DFT results

With RPBE on r2SCAN geometries, we obtain for the recoil ejection of HfCl from the surface of amorphous HfO2 after 2.5 per nm² O-to-2 Cl replacements on the bare surface (kick along the outward normal to the group HfCl as a whole with ligands that it shared with its neighbours, which has 3 Hf-O, 3 Hf-Cl and 1 Cl-Hf bonds to the surface and whose Hf lies 3.63 Å below the highest atom, 1.19 nm² cell at 0 K) (remark: not checked against measurements; a learned potential made the glass) an energy cost of removing a neutral HfCl group with both fragment and surface held rigid of 16.76 eV.